First-principles data

compound & space group & system & measured & method & remark & result \\
\hline
tetragonal gallium aluminum arsenide (GaAl$_{2}$As$_{3}$) & I-4m2 & +2% (001) biaxial strain & - & PBE & - & mean atomic volume 24.1 Å^3/atom \\
orthorhombic vanadium chromium oxide (V$_{3}$CrO$_{8}$) & Cmmm & +0.5% (001) biaxial strain & - & HSE06 & - & calculated E$_{g}$ 0.00 eV \\
B2 common salt & Pm-3m & - & NaCl (NaCl structure, Fm-3m): band gap 8.5 eV (approximate value) & PW91 & - & calculated minimum direct band gap 4.586 eV \\
Sc2In3Al3N8 & Cmm2 & - & - & PBE & - & average electron effective mass 0.25 m_e \\
hexagonal SnSeTe & P6$_{3}$mc & - & - & LAK & - & N(E) within ~0.2 eV of E$_{F}$ 0.502 states/eV per atom \\
HfMo2N3 & C2/m & - & - & PBEsol & - & Debye temperature (elastic) 660.8 K \\
trigonal lithium molybdenum selenide (LiMo$_{3}$Se$_{6}$) & P-3m1 & - & - & vdW-DF-C09 & - & mean atomic volume 18.9 Å^3/atom \\
monoclinic Zn$_{2}$Sn$_{2}$GeO$_{8}$ & C2/m & in the unit cell of Cd$_{2}$Sn$_{2}$GeO$_{8}$ & - & r2SCAN & doubtful & m$_{h}$* (harmonic average over directions) 1.697 m_e \\
tetragonal lithium indium nitride (Li$_{3}$InN$_{2}$) & I4$_{1}$/amd & - & - & LDA & doubtful: it includes the strain energy of another functional's geometry & E$_{f}$ -0.34 eV/atom \\
hcp elemental ruthenium & P6$_{3}$/mmc & -3% (10-10) biaxial strain & - & PET-OMAD-S (machine-learned potential) & - & total energy per atom referenced to zero strain 56.31 meV/atom; mean in-plane stress (negative in compression) -23.45 GPa \\
tetragonal lead tin telluride (PbSnTe$_{2}$) & P4/mmm & ε_[100] = +1.5%, uniaxial & - & PBEsol & - & length of lattice vector c 6.370 Å; mass per unit volume 7.424 g/cm^3; average distance from each atom to its closest neighbor 3.185 Å; shortest Sn–neighbor distance in the first coordination shell 3.185 Å; maximum distance from Sn to its first-shell neighbors 3.195 Å; average transverse strain -0.461 % \\
hexagonal Ti$_{3}$Ir$_{3}$GeSi$_{2}$ & P-6 & - & - & PBE & - & mass per unit volume 10.51 g/cm^3; average distance from each atom to its closest neighbor 2.507 Å; a 6.388 Å; length of lattice vector c 3.797 Å; average nearest-neighbor distance at the 12-coordinate Ir site 2.757 Å \\
tetragonal ordered AgTa$_{0.5}$Nb$_{0.5}$O$_{3}$ & P4/mmm & in the unit cell of K$_{2}$TaNbO$_{6}$ & - & PBE & - & average distance from each atom to its closest neighbor 2.179 Å; average nearest-neighbor distance at the 12-coordinate Ag site 2.846 Å \\
orthorhombic ordered Ga$_{0.25}$In$_{0.75}$As & Pmm2 & - & - & PBEsol & doubtful & Debye temperature (elastic) 246.2 K \\
tetragonal lead zirconium tin oxide (Pb$_{2}$ZrSnO$_{6}$) & P4/mmm & external pressure of 8 GPa & - & PBEsol & - & calculated minimum direct band gap 2.390 eV \\
trigonal BaCl$_{2}$ (barium dichloride) & P-3m1 & - & - & PBE & doubtful: it includes the strain energy of another functional's geometry & relative energy E$_{rel}$ (reference: Pnma structure) 95.58 meV/atom \\